Calculated properties

| Crystal | Space group | System | Method | Remark | Result |
|---|---|---|---|---|---|
| In4IrCa(001) surface | Pmma | 22.3 Å film | r²SCAN | - | average nearest-neighbor distance ⟨d_NN⟩ 2.810 Å; slab thickness between the outermost nuclei 20.57 Å; separation of the closest pair of atoms 2.617 Å |
| Zn3Au4Ni(110) surface | P4/mmm | 6.6 Å film | r²SCAN | - | average nearest-neighbor distance ⟨d_NN⟩ 2.651 Å; slab thickness between the outermost nuclei 4.726 Å; separation of the closest pair of atoms 2.581 Å |
| Bi4Y5Se(100) surface | I4/m | 14.5 Å film | r²SCAN | - | average nearest-neighbor distance ⟨d_NN⟩ 3.002 Å; slab thickness between the outermost nuclei 14.30 Å; separation of the closest pair of atoms 2.963 Å |
| Sn2CuLi2 | - | (001) slab, about 10 Å thick, with In for the outermost Li | GGA-PBEsol | - | average nearest-neighbor distance ⟨d_NN⟩ 2.656 Å; thickness d from the bottommost to the topmost atom 8.382 Å; nearest-neighbour distance from a substitution site to the rest of the slab 2.847 Å |
| Sn2MgAs2(11-20) surface | R-3m | 6.1 Å film | r²SCAN | - | average nearest-neighbor distance ⟨d_NN⟩ 2.661 Å; slab thickness between the outermost nuclei 3.946 Å; separation of the closest pair of atoms 2.632 Å |
| ReNbS2Te2(110) surface | Imm2 | 10.2 Å film | GGA-PBEsol | - | average nearest-neighbor distance ⟨d_NN⟩ 2.465 Å; slab thickness between the outermost nuclei 9.366 Å; separation of the closest pair of atoms 2.297 Å |
| Al5Ni4Ru(110) surface | P4/m | 13.6 Å film | GGA-PBEsol | - | average nearest-neighbor distance ⟨d_NN⟩ 2.444 Å; slab thickness between the outermost nuclei 12.46 Å; separation of the closest pair of atoms 2.350 Å |
| Au6GeBi2 | P-3m1 | (0001) surface, 5.8 Å film | GGA-PBEsol | - | average nearest-neighbor distance ⟨d_NN⟩ 2.671 Å; slab thickness between the outermost nuclei 3.744 Å; separation of the closest pair of atoms 2.572 Å |
| SnPb3S4(010) surface | C2/m | 4.1 Å film | r²SCAN | - | average nearest-neighbor distance ⟨d_NN⟩ 2.670 Å; slab thickness between the outermost nuclei 2.189 Å; separation of the closest pair of atoms 2.603 Å |
| HfB(001) surface | Cmcm | 6.4 Å film | r²SCAN | - | average nearest-neighbor distance ⟨d_NN⟩ 2.099 Å; slab thickness between the outermost nuclei 4.944 Å; separation of the closest pair of atoms 1.783 Å |
| AgAu2RhSc4(11-20) surface | R-3m | 9.4 Å film | r²SCAN | - | average nearest-neighbor distance ⟨d_NN⟩ 2.741 Å; slab thickness between the outermost nuclei 7.293 Å; separation of the closest pair of atoms 2.619 Å |
| SnCuAg(110) surface | F-43m | 6.4 Å film | r²SCAN | - | average nearest-neighbor distance ⟨d_NN⟩ 2.613 Å; slab thickness between the outermost nuclei 4.314 Å; separation of the closest pair of atoms 2.600 Å |
| PtRh3(0001) surface | P6_3/mmc | 6.6 Å film | r²SCAN | - | average nearest-neighbor distance ⟨d_NN⟩ 2.682 Å; slab thickness between the outermost nuclei 4.459 Å; separation of the closest pair of atoms 2.674 Å |
| Nb3Ru4Al | P4/mmm | (110) surface, 4.3 Å film | r²SCAN | - | average nearest-neighbor distance ⟨d_NN⟩ 2.545 Å; slab thickness between the outermost nuclei 2.226 Å; separation of the closest pair of atoms 2.503 Å |
| ZnCd4Te5(100) surface | I-4 | 15.2 Å film | HSE | - | average nearest-neighbor distance ⟨d_NN⟩ 2.712 Å; slab thickness between the outermost nuclei 14.80 Å; separation of the closest pair of atoms 2.564 Å |
| L12-ordered Pt3Cr(111) surface | - | 4.5 Å film | GGA-PBEsol | - | average nearest-neighbor distance ⟨d_NN⟩ 2.602 Å; slab thickness between the outermost nuclei 2.284 Å; separation of the closest pair of atoms 2.602 Å |
| AcAt3 | - | (0001) slab, about 12 Å thick, with Cl for the outermost At | GGA-PBEsol | - | average nearest-neighbor distance ⟨d_NN⟩ 3.219 Å; thickness d from the bottommost to the topmost atom 9.456 Å; nearest-neighbour distance from a substitution site to the rest of the slab 2.991 Å |
| YbNi2Si2 | I4/mmm | (100) surface, 5.8 Å film | r²SCAN | - | average nearest-neighbor distance ⟨d_NN⟩ 2.370 Å; slab thickness between the outermost nuclei 4.089 Å; separation of the closest pair of atoms 2.187 Å |
| Co2Ir3(10-11) surface | R-3m | 9.2 Å film | r²SCAN | - | average nearest-neighbor distance ⟨d_NN⟩ 2.515 Å; slab thickness between the outermost nuclei 8.118 Å; separation of the closest pair of atoms 2.425 Å |
| AlSn4 | - | (001) film, about 13 Å thick, with In for the outermost Sn | GGA-PBEsol | - | average nearest-neighbor distance ⟨d_NN⟩ 2.838 Å; thickness d from the bottommost to the topmost atom 11.71 Å; nearest-neighbour distance from a substitution site to the rest of the slab 2.787 Å |
| MgPb3S2Se2 | R3m | (11-20) surface, 6.2 Å film | GGA-PBEsol | - | average nearest-neighbor distance ⟨d_NN⟩ 2.645 Å; slab thickness between the outermost nuclei 4.214 Å; separation of the closest pair of atoms 2.465 Å |
| ZrNb3C3 | R3m | (11-20) surface, 4.7 Å film | r²SCAN | - | average nearest-neighbor distance ⟨d_NN⟩ 2.088 Å; slab thickness between the outermost nuclei 3.427 Å; separation of the closest pair of atoms 1.996 Å |
| Mo2TaC | - | (11-20) slab, about 8 Å thick (on the ordered crystal's own axes), with W for the outermost Mo | GGA-PBEsol | - | average nearest-neighbor distance ⟨d_NN⟩ 2.225 Å; thickness d from the bottommost to the topmost atom 6.366 Å; nearest-neighbour distance from a substitution site to the rest of the slab 2.015 Å |
| GaInLa2(110) surface | P4/mmm | 10.7 Å film | r²SCAN | - | average nearest-neighbor distance ⟨d_NN⟩ 3.277 Å; slab thickness between the outermost nuclei 8.456 Å; separation of the closest pair of atoms 3.192 Å |
| 1T-HfS2 | P-3m1 | sheet, 2 layers | r²SCAN+D3(BJ) | - | average nearest-neighbor distance ⟨d_NN⟩ 2.536 Å; thickness d from the bottommost to the topmost atom 8.756 Å; average layer-to-layer distance 5.889 Å |
| YGe3 | Cmcm | (110) surface, 11.8 Å film | r²SCAN | - | average nearest-neighbor distance ⟨d_NN⟩ 2.584 Å; slab thickness between the outermost nuclei 10.75 Å; separation of the closest pair of atoms 2.441 Å |
| AuCsF6(11-20) surface | R-3m | 12.1 Å film | HSE | - | average nearest-neighbor distance ⟨d_NN⟩ 2.053 Å; slab thickness between the outermost nuclei 10.83 Å; separation of the closest pair of atoms 1.888 Å |
| BiAu(010) surface | Fddd | 9.1 Å film | r²SCAN | - | average nearest-neighbor distance ⟨d_NN⟩ 2.839 Å; slab thickness between the outermost nuclei 7.204 Å; separation of the closest pair of atoms 2.782 Å |
| BiAuPtBaSb(100) surface | P2_1/m | 9.8 Å film | r²SCAN | - | average nearest-neighbor distance ⟨d_NN⟩ 2.862 Å; slab thickness between the outermost nuclei 8.242 Å; separation of the closest pair of atoms 2.595 Å |
| InPt2Ca2(010) surface | C2/c | 5.6 Å film | r²SCAN | - | average nearest-neighbor distance ⟨d_NN⟩ 2.698 Å; slab thickness between the outermost nuclei 4.449 Å; separation of the closest pair of atoms 2.589 Å |
| MnGa2O4 | C2/m | (110) surface, 14.3 Å film | HSE | not the ground state | average nearest-neighbor distance ⟨d_NN⟩ 1.895 Å; slab thickness between the outermost nuclei 13.19 Å; separation of the closest pair of atoms 1.788 Å |
| Ti2VSi2Ge | Cmmm | (010) surface, 12.8 Å film | r²SCAN | - | average nearest-neighbor distance ⟨d_NN⟩ 2.558 Å; slab thickness between the outermost nuclei 11.18 Å; separation of the closest pair of atoms 2.500 Å |